Computed values

Zr5Si3P (P63/mcm) by r²SCAN -> unscreened plasma energy of free electrons 3.06 eV, least unscreened plasma energy over polarisations 2.63 eV, lowest plasmon 17.86 eV, sunlight absorbed by an opaque piece 47 %, daylight through a 10 nm film 21 %, width of hyperbolic range 0.00 eV
SrCo2Ga2B (P4/mmm) by r²SCAN -> mean interband ε2 from 800 to 2500 nm 24
Ba2Ni3Ga5 (Ibam) by r²SCAN -> nearest neighbours (Ni–Ga) 2.39 Å, nearest neighbours (Ba–Ga) 3.28 Å
Ti2Si3 (Fmmm) by r²SCAN -> elastic constant (C44) 134 GPa, elastic constant (C55) 92.8 GPa, elastic constant (C66) 120 GPa
Rb2CeNpS6 (Fm-3m) by HSE -> calculated band gap 0.8 eV
SrCu6Ga4 (P-6m2) by r²SCAN -> mean Bader basin volume (Sr) 17.6 Å³, mean Bader basin volume (Cu) 14.6 Å³, mean Bader basin volume (Ga) 16.1 Å³
Sr2Pt2Sn (Immm) by r²SCAN -> mean Bader charge (Sr) 1.36 e, mean Bader charge (Pt) -1.26 e, mean Bader charge (Sn) -0.22 e
V5Au (Cmmm) by r²SCAN -> nearest neighbours (V–V) 2.47 Å, nearest neighbours (V–Au) 2.68 Å
CaY5Mg4 (P4/mmm) by r²SCAN (remark: metallic, and in good metals electrons carry most of the heat) -> bulk over shear modulus 1.60, longitudinal sound speed 4.66 km/s, transverse sound speed 2.72 km/s, mean sound speed 3.02 km/s, Debye temperature 290 K, minimum lattice thermal conductivity 0.59 W/(m K)
Li4YPu3S8 (R-3m) by r2SCAN shifted to the HSE06 gap -> refractive index at 589 nm (across c) 3.02, refractive index at 589 nm (along c) 2.48
ScCoRh2Ga4 (R-3m) by r²SCAN -> log moment slope with log volume 2.38, hydrostatic bulk modulus 115 GPa
La4MgIn3 (I4/mmm) by r²SCAN -> states at the Fermi level 0.86 per eV per atom
Hg3HfO2F6 (R-3m) by r2SCAN+rVV10 -> mean Bader charge (Hg) 1.18 e, mean Bader charge (Hf) 2.88 e, mean Bader charge (O) -0.93 e, mean Bader charge (F) -0.76 e
AgIn3As2S2 (P-4m2) by r²SCAN -> r2SCAN gap without the coupling 0.22 eV
CeRhSi3 (I4mm) by r²SCAN -> states at the Fermi level 0.41 per eV per atom
C2H5AgN2O5 (P21) by r2SCAN+rVV10 -> electron mass (at 3° from the normal to the bc plane) 1.8 m_e, electron mass (along b) 2.0 m_e, electron mass (at 3° from c) 4.7 m_e
La8Bi3Sb3 (C2) by r2SCAN+rVV10 -> log moment slope with log volume 12.8, hydrostatic bulk modulus 50.2 GPa
YPtCuSi2 (P4/nmm) by r²SCAN -> reflectance (450 nm) 42 %, reflectance (550 nm) 44 %, reflectance (633 nm) 47 %, reflectance (650 nm) 47 %
MgZnRhO4 (Imma) by r²SCAN -> energy of formation -1.7 eV per atom
FeCo2Zn (P4/mmm) by r²SCAN -> mean Bader charge (Fe) 0.31 e, mean Bader charge (Co) -0.19 e, mean Bader charge (Zn) 0.07 e
ordered Hf2Sn0.5Ge0.5N (P-6m2) by r²SCAN -> absorption of a small sphere in water (400 to 700 nm) 14 μm²/μm³, absorption of a small sphere in water (700 to 1350 nm) 5.5 μm²/μm³
ZrTe2 (C2/m) by r2SCAN+rVV10 -> nearest neighbours (Zr–Te) 2.86 Å
Hg3Po2Br2 (I213) by r2SCAN+rVV10 -> field gradient Vzz (Po) -8.22 ×10²¹ V/m², field gradient's asymmetry (Po) 0.00, field gradient Vzz (Br) -5.65 ×10²¹ V/m², field gradient's asymmetry (Br) 0.00, quadrupole coupling size (Br) 42.2 MHz, highest NQR line (Br) 21.1 MHz
Ca2MgRh4Ge3 (P-4m2) by r²SCAN -> mean Bader basin volume (Ca) 13.4 Å³, mean Bader basin volume (Mg) 5.9 Å³, mean Bader basin volume (Rh) 23.2 Å³, mean Bader basin volume (Ge) 18.2 Å³
Ag5BiSe5 (C2/m) by r²SCAN -> mean Bader basin volume (Ag) 21.9 Å³, mean Bader basin volume (Bi) 21.5 Å³, mean Bader basin volume (Se) 25.3 Å³
AuSb2As2 (C2/m) by r2SCAN+rVV10 -> interband ε2 (0.5 eV) 111, interband ε2 (0.75 eV) 77, interband ε2 (1 eV) 53, interband ε2 (1.25 eV) 40, interband ε2 (1.5 eV) 40, interband ε2 (2 eV) 31
Nb3MnGa2C2 (P3m1) by r²SCAN -> volume 14 Å³ per atom
monoclinic CoSb2 (P21/c) by r²SCAN -> calculated band gap with spin-orbit coupling 0.00 eV [measured: band gap = 0.17 eV (thermal gap)]
YTiSi2O7 (C2) by r2SCAN+U -> hole mass (at 2° from the normal to the ab plane) 18 m_e, hole mass (along b) 32 m_e
MnAu3In (P21/m) by r²SCAN -> resistivity times mean free path along worst axis 44.5 ×10⁻¹⁶ Ω m²
C11H11BrO2 (P-1) by r2SCAN+rVV10 -> mean Bader basin volume (C) 9.7 Å³, mean Bader basin volume (H) 6.4 Å³, mean Bader basin volume (O) 16.0 Å³, mean Bader basin volume (Br) 37.5 Å³
WRu7 (P-6m2) by r²SCAN -> mean Bader charge (W) 0.89 e, mean Bader charge (Ru) -0.13 e